First-principles data

compound	system	functional	minimum Ti-W distance [Å]	Q_Bader of solute Ti [e]	solute-induced expansion normal to the boundary (relative to the clean boundary) [Å]
Ti at the (210)[001] Σ5 STGB of bcc W	substitutional at W site, 1.11 solute atoms/nm²	r²SCAN	2.76	1.31	0.01